DFT results

m-ZrO2, nearest-neighbor F(O)–Vac(O) pair, charge 0, spin 1/2, on the O site with 4 Zr at a mean 2.21 Å and the O site with 3 Zr at a mean 2.09 Å, about C1 symmetry, nucleus: Zr with 6 O at 2.09 to 2.26 Å, 3.34 Å from the atom with the most spin
functional: PBEsol on HSE06 geometries
remark: hardly checked against measurements for such a metal; much of the isotropic part may be the PAW potential's error; the isotropic part is numerically unsure by about 3 MHz; the orbital term is left out, and may be large; the isotropic part lacks core polarization
⁹¹Zr isotropic hyperfine coupling constant: 16.4 MHz